crystal & space group & method & remark & density of states within about 0.2 eV of the Fermi level [states/eV per atom] \\
\hline
NiFeB$_2$ & Pmn2$_1$, no. 31 & PBE & doubtful & 0.273 \\